Within BEEF-vdW on rev-vdW-DF2 geometries, an ordered monolayer of the carboxylic acid C11H5F17O2 (R-COOH → RCOO* + ½ H2, R = 1H,1H,2H,2H-perfluorodecyl) on clean copper (100) surface (2.63 molecules/nm², 1 per cell) (remark: this kind of calculation missed its lab check; such changes were mostly too negative) is found to have a change in work function after coating (Δφ) of 0.62 eV. Within r2SCAN+rVV10 on rev-vdW-DF2 geometries, an ordered monolayer of the phosphonic acid C2H7O3P (R-PO(OH)2 → RPO3H* + ½ H2, R = ethyl) on clean tungsten (110) surface (3.54 molecules/nm², 1 per cell) (remark: this kind of calculation missed its lab check; such changes were mostly too negative) is found to have a change in work function after coating (Δφ) of -2.23 eV. Within BEEF-vdW on rev-vdW-DF2 geometries, an ordered monolayer of the silanetriol C6H7F9O3Si (O-H* + R-Si(OH)3 → O-Si(OH)2R* + H2O, R = 1H,1H,2H,2H-perfluorohexyl) on α-cristobalite SiO2(101) with 4.9 single silanols per nm² (2.45 molecules per nm², 1 per cell) (remark: this kind of calculation missed its lab check; such changes were mostly too negative; the silanes aren't cross-linked) is found to have a work function shift relative to the uncoated surface, from the vacuum potential step in the absence of band bending of 0.72 eV. Within BEEF-vdW on rev-vdW-DF2 geometries, an ordered monolayer of the amine C18H39N (R-NH2 → RNH2*, R = octadecyl) on bare α-Al2O3(0001) (5.11 molecules per nm², 1 per cell) (remark: this kind of calculation missed its lab check; such changes were mostly too negative) is found to have a work function shift relative to the uncoated surface, from the vacuum potential step in the absence of band bending of -3.64 eV. An ordered monolayer of the phosphonic acid C12H24F3O3P (R-PO(OH)2 → RPO3H* + ½ H2, R = 12,12,12-trifluorododecyl) on clean ruthenium (0001) surface (3.97 molecules/nm², 1 per cell) was studied in rev-vdW-DF2 (remark: this kind of calculation missed its lab check; such changes were mostly too negative), where its change in work function after coating (Δφ) equals -1.51 eV. Within rev-vdW-DF2, an ordered monolayer of the phosphonic acid C12H11O3P (R-PO(OH)2 → RPO3H* + H*, R = biphenyl-4-yl, H* on a surface anion) on bare monoclinic HfO2(001) substrate (2.53 molecules/nm², 2 per cell) (remark: this kind of calculation missed its lab check; such changes were mostly too negative; protons moved, so the layer isn't quite the equation's product; includes a rearrangement of the surface) is found to have a work function shift relative to the uncoated surface, from the vacuum potential step in the absence of band bending of -0.97 eV. Within BEEF-vdW on rev-vdW-DF2 geometries, an ordered monolayer of the phosphonic acid C2H7O3P (R-PO(OH)2 → RPO3H* + H*, R = ethyl, H* on a surface anion) on bare anatase TiO2(101) slab (2.58 molecules/nm², 1 per cell) (remark: this kind of calculation missed its lab check; such changes were mostly too negative) is found to have a work function shift relative to the uncoated surface, from the vacuum potential step in the absence of band bending of -1.52 eV. An ordered monolayer of the carboxylic acid C5H10O2 (R-COOH → RCOO* + H*, R = butyl, H* on a surface anion) on clean Cu2O(111) surface (4.84 molecules/nm², 3 per cell) was studied in r2SCAN+rVV10 on rev-vdW-DF2 geometries (remark: this kind of calculation missed its lab check; such changes were mostly too negative; a non-stoichiometric surface may be more stable; not every molecule is bonded to the surface; protons moved, so the layer isn't quite the equation's product; includes a rearrangement of the surface), where its work function shift relative to the uncoated surface, from the vacuum potential step in the absence of band bending equals -1.24 eV. An ordered monolayer of the thiol C18H38S (R-SH → RS* + ½ H2, R = octadecyl) on clean molybdenum (110) surface (4.77 molecules/nm², 1 per cell) was studied in r2SCAN+rVV10 on rev-vdW-DF2 geometries (remark: this kind of calculation missed its lab check; such changes were mostly too negative), where its change in work function after coating (Δφ) equals -2.02 eV.